First-principles data

r2SCAN meta-GGA gives N migration by the interstitial mechanism in HfSiO4 (zircon-type, charge +3) (remark: this method missed its lab check) an E_mig for diffusion in three dimensions of 2.48 eV. HSE06 hybrid DFT predicts that Br hopping between interstitial positions in LaAlO3 in R-3c, no. 167 (rhombohedral, q=-1) has a barrier to long-range migration in three dimensions of 1.34 eV. r2SCAN meta-GGA predicts that vacancy-assisted diffusion of substitutional Sn on Hf sites in HfO2 in Pca21, no. 29 (polar orthorhombic, q=-4) (remark: The r2SCAN search in the smaller supercell gave a path whose top lies 0.5 eV above this path's highest saddle in that same cell; The r2SCAN search in 96 sites also met a path whose top is at only about 2.2 eV) has an E_mig along [0 0 1] of 2.45 eV, a highest saddle-point energy for solute jumps of 2.45 eV, an upper limit on E_mig for (0 1 0) in-plane diffusion of 2.65 eV and an upper-bound migration barrier for 3D percolation of 4.01 eV. r²SCAN on a learned potential's paths gives P diffusion via vacancies in 2-MnP4 in P-1, no. 2 (path: the easiest) a migration energy of 1.25 eV. r2SCAN meta-GGA gives Hf hopping between interstitial positions in ZrO2 in P21/c, no. 14 (monoclinic, q=+4) an E_mig along [1 0 0] of 2.19 eV, an upper limit on E_mig for (0 1 0) in-plane diffusion of 2.28 eV and an upper-bound migration barrier for 3D percolation of 2.31 eV. HSE06 hybrid DFT predicts that vanadium hopping between interstitial positions in GaP (zinc-blende, q=+2, unpaired electrons: 3) has an E_mig for diffusion in three dimensions of 1.65 eV. HSE06 on a learned potential's paths predicts that Al hopping between interstitial positions in Al2Ge2O7 in C2/c, no. 15 (ion charge: 3, path: the easiest) has a migration energy of 0.92 eV. HSE06 hybrid DFT gives Pd hopping between interstitial positions in AlN in P63mc, no. 186 (wurtzite, q=0) a migration barrier in the (0 0 1) plane of 1.09 eV. r²SCAN on a learned potential's paths predicts that Co migration by the interstitial mechanism in MnCo7 in Fm-3m (path: the easiest) has a migration energy of 0.24 eV. r2SCAN meta-GGA gives Br hopping between interstitial positions in BeO in P63mc, no. 186 (wurtzite, q=-1) a barrier to long-range migration in three dimensions of 2.75 eV. HSE06 hybrid DFT predicts that Cl hopping between interstitial positions in Y2O3 in Ia-3, no. 206 (bixbyite, q=-1) has a barrier to long-range migration in three dimensions of 1.94 eV. RPA+ on r²SCAN's orbitals predicts that Ru migration by the interstitial mechanism in ZnS (zinc-blende, charge +2) (remark: If the spin changes on the way, to 2 unpaired electrons, the barrier in r2SCAN in the smaller cell could be as low as 1.80 eV; If the spin changes on the way, to 4 unpaired electrons, the barrier in r2SCAN could be as low as 1.71 eV; If the spin changes on the way, to 4 unpaired electrons, the barrier in HSE06 could be as low as 1.87 eV; this method missed its lab check) has an E_mig for diffusion in three dimensions of 2.54 eV. HSE06 hybrid DFT predicts that N hopping between interstitial positions in MgO (rock-salt, q=-1) (remark: this method missed its lab check) has an E_mig for diffusion in three dimensions of 1.42 eV. HSE06 hybrid DFT gives Zn migration by the interstitial mechanism in GaN in P63mc (wurtzite, charge +2) a migration barrier in the (0 0 1) plane of 1.14 eV. HSE06 hybrid DFT gives vacancy-assisted diffusion of substitutional Sn on Zn sites in ZnO in P63mc, no. 186 (wurtzite, q=0) a migration barrier in the (0 0 1) plane of 1.38 eV and a highest saddle-point energy for solute jumps of 1.25 eV. HSE06 hybrid DFT predicts that Li hopping between interstitial positions in Si2N2O in Cmc21, no. 36 (orthorhombic, q=+1) has an E_mig along [0 0 1] of 0.11 eV. HSE06 hybrid DFT predicts that Ru migration by the interstitial mechanism in SiC in P63mc (4H, charge +2) has a migration barrier in the (0 0 1) plane of 3.45 eV. r2SCAN meta-GGA gives N hopping between interstitial positions in Al2O3 (θ-phase, q=-3) (remark: this method missed its lab check) a migration energy Em parallel to [0 1 0] of 1.54 eV. RPA+ on r²SCAN's orbitals predicts that vacancy-assisted diffusion of substitutional Sn on Al sites in AlAs (zinc-blende, q=-2) (remark: this method missed its lab check) has an E_mig for diffusion in three dimensions of 1.96 eV. HSE06 hybrid DFT gives Ga hopping between interstitial positions in ZnTe (zinc-blende, q=+1) (remark: this method missed its lab check) an E_mig for diffusion in three dimensions of 1.23 eV. RPA+ on HSE06's orbitals gives Br migration by the interstitial mechanism in Ga2O3 (β-phase, charge +1) (remark: this method missed its lab check) a migration energy Em parallel to [0 1 0] of 0.17 eV. r2SCAN meta-GGA gives Sb hopping between interstitial positions in C (diamond-cubic, q=+1, unpaired electrons: 2) (remark: The final single points moved r2SCAN's barrier by +0.16 eV, so it depends on the k-points, or on which electronic state a run finds; If the spin changes on the way, to 0 unpaired electrons, the barrier in r2SCAN could be as low as 5.20 eV; If the spin changes on the way, to 0 unpaired electrons, the barrier in HSE06 could be as low as 5.27 eV) an E_mig for diffusion in three dimensions of 6.29 eV. RPA+ on HSE06's orbitals predicts that Ni hopping between interstitial positions in GeO2 (α-quartz, q=+2, unpaired electrons: 2) (remark: this method missed its lab check) has a migration energy Em parallel to [0 0 1] of 0.13 eV. RPA+ on r²SCAN's orbitals gives Ca migration by the interstitial mechanism in Si3N4 (β-phase, charge +2) (remark: this method missed its lab check) a migration energy Em parallel to [0 0 1] of 0.15 eV. r2SCAN meta-GGA gives Sb hopping between interstitial positions in CaF2 in Fm-3m, no. 225 (fluorite-type, q=+3) (remark: 4 of the search's elastic bands or relaxations gave no result, which could hide a lower path; r2SCAN's barrier changed by -0.60 eV from the smaller supercell to the larger, so it may not be converged in the cell's size) a barrier to long-range migration in three dimensions of 2.00 eV. HSE06 hybrid DFT gives Sb hopping between interstitial positions in SnO in P4/nmm, no. 129 (tetragonal, q=+1) a migration barrier in the (0 0 1) plane of 0.53 eV. r2SCAN meta-GGA gives Mg hopping between interstitial positions in BN in F-43m, no. 216 (zinc-blende, q=+2) a barrier to long-range migration in three dimensions of 1.29 eV. RPA+ on HSE06's orbitals gives B migration by the interstitial mechanism in ZnSe (zinc-blende, charge +1) (remark: this method missed its lab check) an E_mig for diffusion in three dimensions of 0.58 eV. r2SCAN meta-GGA predicts that He migration by the interstitial mechanism in InP (zinc-blende, charge 0) has an E_mig for diffusion in three dimensions of 0.55 eV. HSE06 hybrid DFT predicts that Ti hopping between interstitial positions in Ge in Fd-3m, no. 227 (diamond-cubic, q=+1, unpaired electrons: 3) has a barrier to long-range migration in three dimensions of 1.26 eV. HSE06 hybrid DFT gives Hf hopping between interstitial positions in Y3Al5O12 in Ia-3d, no. 230 (garnet, q=+4) (remark: r2SCAN's barrier changed by -0.31 eV from the smaller supercell to the larger, so it may not be converged in the cell's size; In r2SCAN a form with the displaced host atom further from the guest, or the host further rearranged, lies up to 0.2 eV below the lowest compact form) a barrier to long-range migration in three dimensions of 2.00 eV. r²SCAN on a learned potential's paths predicts that O diffusion via vacancies in double perovskite Ba2ZnUO6 (ion charge: -2, path: the easiest) has a migration energy of 0.70 eV.